Simulation summary

1. Re(0001) on ZnO(10−10) (wurtzite structure): r²SCAN+rVV10 separation between the metal and substrate slabs 1.41 angstrom
2. La (001) bonded to ε-TaN-type TaN (11−20): r²SCAN+rVV10 separation between the metal and substrate slabs 2.15 angstrom
3. Ti(0001) on NiSi2(110) (fluorite structure): r²SCAN+rVV10 separation between the metal and substrate slabs 2.07 angstrom
4. CuZn(110) on AlF3(11−20) (rhombohedral trifluoride structure): r²SCAN+rVV10 separation between the metal and substrate slabs 2.70 angstrom